First-principles data

Sn2TiSiO8 (space group Cmm2) | DFT (r2SCAN) (remark: doubtful: it includes the strain energy of another functional's geometry) | heat of formation -2.47 eV per atom
RuLaKO4 (space group I4mm) | DFT-PBEsol | electronic density of states at the Fermi level N(EF) 0.548 states/eV per atom
Ruddlesden-Popper HfSr2O4, (100)-plane biaxial strain: +1.6%, cell clamped out of plane | HSE06@PBE | calculated VBM–CBM gap 5.15 eV
AlNiLa2O6 (space group C2/m) | MACE-MPA-0 (machine-learned potential) (remark: without LO-TO splitting) | highest Γ-point phonon frequency 564 cm^-1
VBiSr2O6 (space group P4/mmm) | DFT-PBE (remark: not the ground state) | density of states within about 0.2 eV of the Fermi energy 0.166 states/eV per atom | spin polarization near EF 64.33 % | maximum local spin moment 0.959 μB
GeHfO4 (space group F-43m) | PBE+U | CBM effective mass 0.74 m₀
Hf3GeO8 (space group Amm2) | MACE-MPA-0 (machine-learned potential) | heat of formation -3.11 eV per atom
ZrSc2SrO6 (space group P4/mmm), cell parameters taken from SrSc2TiO6 | DFT-PBE | calculated direct gap Eg,dir 1.424 eV
MgSiAs2O8 (space group Amm2), +1% [010] uniaxial strain | DFT-PBEsol | V/N 11.4 A^3/atom
GeSi6 (space group R3m), under biaxial strain of +2% in the (0001) plane | DFT (LDA) | V/N 20.9 A^3/atom
RbInZr2O6 (space group I-42m), at 4 GPa | DFT-PBE | V/N 13.4 A^3/atom
Ru2Nb3N5 (space group R-3m), at 3 GPa | PET-OMat-S (machine-learned potential) | V/N 10.4 A^3/atom
MoHfS4 (space group P-6m2) | PBE+D3(BJ) | heat of formation -1.17 eV per atom
ordered ScHf2.5Zr0.5N (space group Amm2), under biaxial strain of -2.25% in the (100) plane | DFT-PBEsol | longest Hf bond length in the first coordination shell 2.392 angstrom | strain perpendicular to the (100) plane 1.641 %
AlBAs2 (space group R3m), +3.6% [1-100] uniaxial strain, lateral dimensions fixed | DFT-PBE | calculated direct gap Eg,dir 0.148 eV
CNH6F, two-dimensional (2D) nanosheet | DFT-PBEsol | average in-plane Young's modulus of the sheet 7.99 N/m
ordered Ti0.25Zr0.75O2 (space group I4/mmm), under an applied pressure of 4 GPa | DFT (LDA) | calculated VBM–CBM gap 1.70 eV
Mg2Zn3O5 (space group R3m), -3% uniaxial strain along [0001], other dimensions held | PBEsol+D3 | CBM effective mass 0.23 m₀
Hf3TiN4 (space group I4/mmm), +2.4% biaxial strain in the (001) plane, other dimensions held | PET-MAD-S 1.6 (machine-learned potential) | total energy per atom referenced to zero strain 22.55 meV atom⁻¹ | mean in-plane normal stress in the tension-positive convention 12.56 GPa
Sr2InVO6 (space group Fm-3m), +1.5% shear strain between [110] and [001] | DFT-PBEsol (remark: doubtful) | CBM effective mass 2.08 m₀
half-Heusler FeTiSb | rSCAN (remark: doubtful) | heat of formation -0.37 eV per atom
ordered InP0.5Sb0.5 (space group P3m1) | DFT-PBEsol | V/N 29.8 A^3/atom
Zn2EuPAs (space group P3m1), +1.2% shear, axes [11-20] and [1-100] | DFT-PBE (remark: doubtful) | density of states within about 0.2 eV of the Fermi energy 0.363 states/eV per atom | spin polarization near EF 84.92 %
BiLiGe2O6 (space group P4/mmm), under an applied pressure of 12 GPa | DFT-PBE | calculated direct gap Eg,dir 2.493 eV
rubidium tetrachloroferrate(III) (space group P4/mmm) | DFT (LDA) (remark: doubtful: the gap is so narrow that the bands may be inverted) | CBM effective mass 3.15 m₀
SiSSe (space group P3m1) | PBE+D3(BJ) | heat of formation -0.51 eV per atom
platinum monosilicide (space group F-43m) | SevenNet-l3i5 (machine-learned potential) | incompressibility 107 GPa
ZnSnP2 (space group Fdd2), I-4 order | SevenNet-0+D3(BJ) (machine-learned potential) | V/N 22.4 A^3/atom
Hf2VS4Se2, sheet | DFT-PBE | magnetization M 0.12 μ_B/atom
GeSi5C6 (space group P3m1), -1.5% uniaxial strain along [11-20] | GFN1-xTB (tight binding) | V/N 11.3 A^3/atom
SnPtY2O6 (space group R-3) | SevenNet-0 (machine-learned potential) | heat of formation -2.13 eV per atom
IrNi (space group R-3m) | MACE-MPA-0 (machine-learned potential) | V/N 12.9 A^3/atom